Calculations on Cs₄Ti₃SiB₄O₁₆ (I4̄2m) with DFT (r2SCAN) yield a magnetization M of 0.00 μ_B/atom.